gaseous ScI2, name: scandium diiodide
functional: G0W0@ωB97X-D3(BJ)//ωB97X-D3(BJ)
remark: not checked against measurements
vertical ionization energy from occupied level 1 (counted from the HOMO, degenerate levels as one): 7.5 eV
vertical ionization energy from occupied level 2 (counted from the HOMO, degenerate levels as one): 9.8 eV
vertical ionization energy from occupied level 3 (counted from the HOMO, degenerate levels as one): 10.2 eV
vertical ionization energy from occupied level 4 (counted from the HOMO, degenerate levels as one): 11.2 eV
vertical ionization energy from occupied level 5 (counted from the HOMO, degenerate levels as one): 20.4 eV
vertical ionization energy from occupied level 6 (counted from the HOMO, degenerate levels as one): 38.2 eV